Simulation summary

compound  space group  functional  ε_s  lab value
orthorhombic Y2TiO5  -  r2SCAN  15  -
orthorhombic SrAlHO2  Ima2  r2SCAN  32  -
rhombohedral scandium(III) oxide  R-3c  r2SCAN  19  Sc2O3 (phase not stated): static permittivity 14 (single crystal, 298 K, 50 Hz to 50 kHz)
tetragonal plumbous oxide  P4/nmm  r2SCAN  15  static permittivity 25.9 (tetragonal, 298 K)
tetragonal strontium lanthanum gallate  I4mm  r2SCAN  27  SrLaGaO4 (I4/mmm): static permittivity 22
trigonal KNa2Nb3O9  P3c1  r2SCAN+rVV10  47  -
orthorhombic digold trioxide  Fdd2  r2SCAN  9  -
cubic Cs2LiBiCl6  Fm-3m  r2SCAN+rVV10  12  -